Computed values

- pristine ruthenium (0001) substrate, surface Ru atom (bonded to 9 Ru, and to N and C of the adsorbate; 0.1 Å above the adsorbate-free surface's top heavy atom) beside intact adsorbed imidazole, adsorption density 0.99 nm⁻²: PBEsol ΔSCF on r2SCAN+rVV10 geometries (remark: its lab check passed, but had no case like this) BE(Ru 3d5/2) relative to the Fermi edge with single-line experimental calibration 279.83 eV, Ru 3d5/2 chemical shift referenced to the substrate's own Ru 3d5/2 line -0.17 eV
- clean (110) surface of RuAl, surface Ru atom (bonded to 6 Al and 4 Ru, and to N and Ta of the adsorbate; 0.3 Å above the adsorbate-free surface's top heavy atom; one of 2 alike) beside reacted Ta(NMe2)5 (split into C8H24N4Ta (on Al and Ru), C2H5N (on Al and Ru) and H (on Ru)), adsorption density 1.00 nm⁻²: PBEsol ΔSCF on r2SCAN+rVV10 geometries (remark: its lab check passed, but had no case like this; its calibration, in a metal, may not carry over; other products may be lower) BE(Ru 3d5/2) relative to the Fermi edge with single-line experimental calibration 279.14 eV